Computed values

* monoclinic Li4Ca3Ge2N6 (C2/m), (001)-oriented surface: DFT-r2SCAN surface formation energy 1.0 J/m2